With HSE06, we obtain for substitutional carbon on the silicon site in the vicinity of the polar-face 4H-SiC/SiO2 interface (1.3 Å into amorphous SiO2 from interface 2 (C face, (000-1), of 4H-SiC), site bonded to 4 O) (remark: one site in one model; this method missed its lab check) a U_eff = E(q+1) + E(q−1) − 2E(q) at q = +1 of -0.20 eV.